First-principles data

crystal	space group	system	functional	remark	result
Co5Si3	Cmmm	-	GGA-PBEsol	-	electronic DOS in a window of about ±0.2 eV centered on the Fermi energy 0.565 states/eV per atom; degree of spin polarisation around EF 2.64 %; maximum site-projected spin moment 0.369 Bohr magnetons; MCA energy (positive for easy-axis anisotropy) 0.015 meV per atom; MAE density (easy axis if positive) 0.231 MJ/m³; orbital moment of the most magnetic element 0.008 Bohr magnetons
CrSi	P2_1/c, #14	-	LDA	-	electronic DOS in a window of about ±0.2 eV centered on the Fermi energy 0.693 states/eV per atom
TaAu5	P4/mmm, #123	-	LAK	-	electronic DOS in a window of about ±0.2 eV centered on the Fermi energy 0.407 states/eV per atom
ZrTaMo4	Cmmm, #65	-	MVS	-	electronic DOS in a window of about ±0.2 eV centered on the Fermi energy 0.507 states/eV per atom
Ta7Mo	I4/mmm, #139	biaxially strained by +1.5% in the (001) plane, cell otherwise fixed	TM	-	electronic DOS in a window of about ±0.2 eV centered on the Fermi energy 1.222 states/eV per atom; E(ε) − E(0) 10.64 meV per atom; mean in-plane stress (negative in compression) 6.411 GPa
Nb3Ru2Mo3	Immm, #71	-	mBEEF	-	electronic DOS in a window of about ±0.2 eV centered on the Fermi energy 1.005 states/eV per atom
Ta3MoN2	P3m1, #156	(0001) biaxial strain, ε = +3%	r²SCAN	-	electronic DOS in a window of about ±0.2 eV centered on the Fermi energy 0.495 states/eV per atom; E(ε) − E(0) 19.95 meV per atom; mean in-plane stress (negative in compression) 8.447 GPa
Zr3Rh2PdAlIn2	Amm2, #38	biaxially strained by +2% in the (001) plane, cell otherwise fixed	HSE	-	electronic DOS in a window of about ±0.2 eV centered on the Fermi energy 0.413 states/eV per atom; E(ε) − E(0) 12.84 meV per atom; mean in-plane stress (negative in compression) 5.303 GPa
IrCo5Ni4	P3m1, #156	-	r2SCAN-L	-	electronic DOS in a window of about ±0.2 eV centered on the Fermi energy 1.021 states/eV per atom; degree of spin polarisation around EF -54.50 %; maximum site-projected spin moment 1.808 Bohr magnetons
Zr3TaC2N2	R-3m, #166	(0001) biaxial strain, ε = +2%	r²SCAN	-	electronic DOS in a window of about ±0.2 eV centered on the Fermi energy 0.294 states/eV per atom; E(ε) − E(0) 15.26 meV per atom; mean in-plane stress (negative in compression) 9.997 GPa
TaNbSe	P4mm, #99	constrained to the TaNbS lattice	HSE06+D3(BJ)	-	electronic DOS in a window of about ±0.2 eV centered on the Fermi energy 0.282 states/eV per atom
BeNi2Si	P4/mmm, #123	-	HSE	-	electronic DOS in a window of about ±0.2 eV centered on the Fermi energy 0.302 states/eV per atom; average electron speed at the Fermi level 8.695 10⁵ m/s; arithmetic mean of the Voigt and Reuss shear moduli 70.42 GPa; Young's modulus (Voigt–Reuss–Hill average) 189.2 GPa; second-order elastic constant C11 232.3 GPa; second-order elastic constant C12 190.2 GPa
LuNiZn4	F-43m, #216	constrained to the LuRuZn4 lattice	rMS-RPBEl	-	electronic DOS in a window of about ±0.2 eV centered on the Fermi energy 0.597 states/eV per atom
Ba2AlBi5	I4mm, #107	-	GAM	-	electronic DOS in a window of about ±0.2 eV centered on the Fermi energy 0.582 states/eV per atom
Co2RuNi2Al5	P4mm, #99	uniaxial strain ∥ [001]: -3%	N12	-	electronic DOS in a window of about ±0.2 eV centered on the Fermi energy 0.432 states/eV per atom; degree of spin polarisation around EF 2.26 %; maximum site-projected spin moment 0.271 Bohr magnetons; E(ε) − E(0) 8.068 meV per atom; uniaxial stress σ (positive in tension) -8.602 GPa
Sr2Ag2PSb	P-6m2	at 1 GPa	N12	-	electronic DOS in a window of about ±0.2 eV centered on the Fermi energy 0.052 states/eV per atom
Co3Ir2Si5	C2/m, #12	uniaxial strain ∥ [100]: -0.8%	r²SCAN	-	electronic DOS in a window of about ±0.2 eV centered on the Fermi energy 0.465 states/eV per atom; E(ε) − E(0) 0.466 meV per atom; uniaxial stress σ (positive in tension) -1.415 GPa
Nb5Mn	P4/mmm, #123	uniaxial strain ∥ [100]: +2%	GGA-PBEsol	-	electronic DOS in a window of about ±0.2 eV centered on the Fermi energy 0.947 states/eV per atom; E(ε) − E(0) 3.565 meV per atom; uniaxial stress σ (positive in tension) 3.680 GPa
MgSn2Sb2	R-3m, #166	constrained to the MgSn2As2 lattice	r²SCAN	-	electronic DOS in a window of about ±0.2 eV centered on the Fermi energy 0.248 states/eV per atom; arithmetic mean of the Voigt and Reuss shear moduli 40.34 GPa; Young's modulus (Voigt–Reuss–Hill average) 105.7 GPa; second-order elastic constant C11 151.8 GPa; second-order elastic constant C12 58.94 GPa; second-order elastic constant C13 75.37 GPa
Zr2Hf2C3N	R-3m, #166	-	HSE	-	electronic DOS in a window of about ±0.2 eV centered on the Fermi energy 0.119 states/eV per atom
hexagonal Sb2Te	P-3m1, #164	sheared by +4.5% between the [11-20] and [1-100] axes	LDA	-	electronic DOS in a window of about ±0.2 eV centered on the Fermi energy 0.088 states/eV per atom
Ti3Rh4Ni	P4/mmm	-	MS1	doubtful: the average over energy may be far from the value at the Fermi level itself, and can even change the other way	electronic DOS in a window of about ±0.2 eV centered on the Fermi energy 0.521 states/eV per atom
W4CuAgGa2	Pm	-	HSE	-	electronic DOS in a window of about ±0.2 eV centered on the Fermi energy 0.382 states/eV per atom
PmPo	Fm-3m, #225	-	HSE	-	electronic DOS in a window of about ±0.2 eV centered on the Fermi energy 0.509 states/eV per atom; average electron speed at the Fermi level 9.349 10⁵ m/s
Hf2TaS2Se4	P3m1, #156	uniaxial strain ∥ [0001]: +1.6%	HSE	-	electronic DOS in a window of about ±0.2 eV centered on the Fermi energy 0.210 states/eV per atom
Cu3Au-type Pt3Sn	-	uniaxial strain ∥ [111]: -1%	r2SCAN-L	-	electronic DOS in a window of about ±0.2 eV centered on the Fermi energy 0.302 states/eV per atom; average electron speed at the Fermi level 2.930 10⁵ m/s; E(ε) − E(0) 0.985 meV per atom; uniaxial stress σ (positive in tension) -1.850 GPa
Nb3Zr2W3	Immm, #71	constrained to the Nb3V2W3 lattice	HISS	-	electronic DOS in a window of about ±0.2 eV centered on the Fermi energy 0.676 states/eV per atom
Nb2Ga3	P-1, #2	-	GGA-PBEsol	doubtful: it relaxed to a cell whose proportions differ from the given one's by over 8%	electronic DOS in a window of about ±0.2 eV centered on the Fermi energy 0.409 states/eV per atom
CdSnS	P3m1, #156	(0001) biaxial strain, ε = +1.2%	LDA	-	electronic DOS in a window of about ±0.2 eV centered on the Fermi energy 0.324 states/eV per atom; average electron speed at the Fermi level 6.942 10⁵ m/s
Ti4NbCo5	P4/mmm, #123	-	r²SCAN	doubtful	electronic DOS in a window of about ±0.2 eV centered on the Fermi energy 0.684 states/eV per atom; degree of spin polarisation around EF 39.34 %; maximum site-projected spin moment 1.404 Bohr magnetons
Y2Co5As2	P4/mmm, #123	-	r²SCAN	-	electronic DOS in a window of about ±0.2 eV centered on the Fermi energy 0.576 states/eV per atom; degree of spin polarisation around EF -52.09 %; maximum site-projected spin moment 1.766 Bohr magnetons
PtNi7	P-6m2, #187	-	HSE	-	electronic DOS in a window of about ±0.2 eV centered on the Fermi energy 0.407 states/eV per atom; degree of spin polarisation around EF -50.13 %; maximum site-projected spin moment 0.927 Bohr magnetons